DFT results

compound; symmetry; system; theory; remark; result
gas-phase dissociative electron attachment e⁻ + BCl2(dmae) → BCl(dmae) + Cl⁻; -; dmae: 2-dimethylaminoethoxo; PBE0-D3(BJ)//ωB97X-D3(BJ); not checked against measurements; thermochemical onset at 0 K 1.52 eV
isolated system of one neutral boron atom and one neutral sulfur atom; -; lowest-lying state found, classical elastic scattering, repulsive part of the interaction, vs. relative kinetic energy; scalar-relativistic Hartree-Fock; not checked against measurements; "cross section for momentum transfer at an energy of 100 eV 1.91 Å²; cross section for momentum transfer at an energy of 300 eV 0.916 Å²; cross section for momentum transfer at an energy of 1000 eV 0.366 Å²; cross section for momentum transfer at an energy of 3000 eV 0.130 Å²"
hydroxylated monoclinic ZrO2(-111) facet bearing 4.5 bridging OH groups per square nanometer; -; "reaction O-H* + Zr(NMe2)4 → O-Zr(NMe2)3* + HNMe2 (Zr(NMe2)4 = tetrakis(dimethylamido)zirconium) at a full inhibitor layer of bis(dimethylamino)dimethylsilane (bound by SiMe2(NMe2)2 + H* → SiC4H12N* + C2H7N; 2.3 per nm²), surface cell area 1.33 nm², p = 10 Pa"; transition-state theory on rev-vdW-DF2//r2SCAN+rVV10; "not checked against measurements; from a constrained structure, not a true saddle; the reference layer relaxed to a lower form; with estimated vibrations"; base-10 logarithm of the unimolecular rate constant from the adsorbed state in s⁻¹ at 250 °C -44.4
aqueous-phase scission of the silicon–oxygen bond in Si(OH)3-OSi(OH)3 (a molecular model for SiO2) by the F⁻ ion; -; 3 added explicit waters, c(etchant) = 1 mol/L, along the associative path; LC-ωPBE-D3(BJ)/SMD//B3LYP-D4; "this method missed its lab check; the change with temperature is unreliable"; per-bond log10 TST rate (rate in s⁻¹) for 1 M etchant at T = 80 °C 1.7
monoclinic GaInO4Zn; #10; oxygen vacancy next to an interstitial hydrogen atom (V(O)–H(i)), Ga and Zn ordered in rows, charge +1, Cs symmetry, local vibrational mode: the 3rd highest of 3; HSE06 at r2SCAN's lattice; -; harmonic mode frequency ω (84-site supercell, Brillouin zone sampled at one point) 860 cm^-1
freestanding HfO2 membrane with (100) faces and 6 cation layers, derived from the polar oIII polymorph (Pca2_1); -; polar direction c, strained +1.5% along both in-plane directions, no surface passivation; HSE06 on r2SCAN+rVV10 geometries; "this method missed its lab check; it may have no barrier to the lower form; only metastable; the k-mesh can miss a band edge"; average bulk-referenced IP of the two surfaces 8.69 eV
gas-phase dissociative ionization e⁻ + SeH(OiPr) → SeH⁺ + OiPr + 2 e⁻; -; -; B2GP-PLYP-D3(BJ)//ωB97X-D3(BJ); not checked against measurements; thermochemical onset at 0 K 11.93 eV
(111)-oriented Si surface capped with Cl atoms; -; "reaction GeH4(g) + Cl* → GeH3* + HCl(g) (exchange with a surface group; the two bonds swap partners) at a surface Si atom, 1.15 nm² surface cell"; HSE06-D3(BJ)//r2SCAN+rVV10 with a CCSD(T) cluster correction; not checked against measurements; "ΔE_ads of the pre-reaction complex (negative when bound) -0.16 eV; final-state energy with the by-product desorbed, referenced to the isolated reactants 0.45 eV; E(adsorbed products before desorption) − E(separated reactants) 0.28 eV; gaseous product desorption energy 0.17 eV"
Sc,Ta-codoped polar orthorhombic HfO2 (Pca2₁) with 3.12% Sc and 3.12% Ta on the cation sites; -; no applied stress, one quasirandom Hf30ScTaO64 supercell, single-domain homogeneous reversal, Pbcm-mediated, O crossing from one side of the cation planes to the other; r2SCAN+rVV10; not checked against measurements; "ferroelectric switching barrier 166.3 meV per formula unit; energy of the switched state referenced to the as-built state, dopants staying on the same sites -0.1 meV per formula unit; spontaneous polarization Ps (half the switched charge along c) 68.2 μC cm⁻²"
gaseous Ge(allyl)2⁻; -; doublet, rearranged, anion of: bis(allyl)germanium; ωB97X-D3(BJ); -; "Ge partial atomic charge (Hirshfeld) -0.25 e; Hirshfeld spin population on the Ge atom 0.79"
cubic Nb; #229; unsupported (110) film with a thickness of 1.17 nm, made, 5-monolayer film, J ∥ [1-1-1], 300 K; r²SCAN; not checked against measurements; "ballistic conductance per width G/W at -0.2 eV relative to the Fermi level 23.3 G₀/nm; ballistic conductance per width G/W at -0.1 eV relative to the Fermi level 21.9 G₀/nm; ballistic conductance per width G/W at +0.1 eV relative to the Fermi level 19.5 G₀/nm; ballistic conductance per width G/W at +0.2 eV relative to the Fermi level 18.5 G₀/nm"
amorphous In-Zn oxide (In:Zn = 1:5); -; "O atom (bonded to 4 Zn; 3.29 Å from the defect) at interstitial H (charge -1; as a hydroxyl; nearest metals In at 2.3 Å, Zn at 2.4 Å, Zn at 2.5 Å, Zn at 2.5 Å and Zn at 2.6 Å)"; LAK on r2SCAN geometries; "such values missed their lab check; a learned potential made the glass; metals trap two of the electrons, and in HSE06 such forms are almost never as stable as charge +1; the sign means little, as η is near 1"; oxygen-17 quadrupolar coupling C_Q 1.10 MHz